First-principles data

Task: estimate the LDA result for a (100)-oriented film of Y3Ag2 (thickness ≈ 8 Å, Au substituted for the outermost Ag).
Answer: N(E) within ~0.2 eV of E_F 1.334 states/eV per atom

Q: What does PBE give for the (100) surface of TaZrN [P4/nmm] (7.7 Å film)?
A: The N(E) within ~0.2 eV of E_F is 0.815 states/eV per atom.

Q: What does PBEsol give for the (1 1 0) WCuAl4 surface [#67] (9.0 Å thick film)?
A: The N(E) within ~0.2 eV of E_F is 0.500 states/eV per atom.

Task: estimate the PBEsol result for Ni3Sb4 [#12].
Answer: N(E) within ~0.2 eV of E_F 0.481 states/eV per atom

Task: estimate the r²SCAN result for fcc copper.
Answer: N(E) within ~0.2 eV of E_F 0.281 states/eV per atom and average Fermi velocity 11.57 10⁵ m/s

Q: What does rSCAN give for a sheet of TaMoO4 [Pm] (2 layers)?
A: The N(E) within ~0.2 eV of E_F is 0.294 states/eV per atom.

Q: What does r²SCAN give for the (1 0 0) RhNiAs surface [#129] (7.1 Å thick film)?
A: The N(E) within ~0.2 eV of E_F is 0.573 states/eV per atom.

Task: estimate the LDA result for the (100) surface of CrGeTe2 [Pnnm] (10.2 Å film).
Answer: N(E) within ~0.2 eV of E_F 0.316 states/eV per atom, spin polarization near the Fermi level 97.30 % and highest spin moment of any atom 3.833 μ_B

Task: estimate the PBE result for the (1 1 0) bcc tantalum surface (9.3 Å thick film).
Answer: N(E) within ~0.2 eV of E_F 1.324 states/eV per atom

Task: estimate the r²SCAN result for Zr3NbC4 [#166].
Answer: N(E) within ~0.2 eV of E_F 0.248 states/eV per atom

Q: What does PBE give for the (1 0 0) CoNiAl2 surface [#139] (4.1 Å thick film)?
A: The N(E) within ~0.2 eV of E_F is 0.806 states/eV per atom and the highest spin moment of any atom is 0.000 μ_B.

Q: What does LDA give for the (1 1 0) facet of vanadium nitride (VN) [#216] (7.7 Å thick film)?
A: The N(E) within ~0.2 eV of E_F is 0.873 states/eV per atom.